Simulation summary

We ran DFT (PBE) on strontium silicide (SrSi2) in P6/mmm, #191 and found that its lowest optical phonon at the zone centre (negative if imaginary) is -63.21 cm⁻¹.